Task: estimate the rVV10 result for ZrSe5 in Cmcm.
Answer: mean atomic volume 27.1 Å³/atom